Formula	Symmetry	System	Method	Remark	Mean Si–O distance (defect Si to 4 O neighbours) [Å]
HfO2	Pca21	Si on Hf's site next to Ta on Hf's site, charge +1, C1 symmetry	PBEsol at r2SCAN's lattice	the structure may be metastable in r2SCAN	1.705